DFT results

According to transition-state theory on HSE06-D3(BJ)//r²SCAN+rVV10, the reaction [C5H7O2]* + Hf(NMe2)4 → NMe2* + [C5H7O2]Hf(NMe2)3* (Hf(NMe2)4 = tetrakis(dimethylamido)hafnium) at a full inhibitor layer of acetylacetone (enol) (bound by Hacac + OH* → C5H7O2* + H2O; 2.0 per nm²), less one molecule per cell, on amorphous TiO2 film surface with an areal OH density of 4.1/nm² (1.46 nm² supercell, gas pressure 10 Pa) (remark: not checked against measurements; from a constrained structure, not a true saddle; one patch of a glass that a learned potential made; with estimated vibrations) has a log10 of the rate constant of the reaction from the adsorbed state in s⁻¹ (250 °C) of -1.6.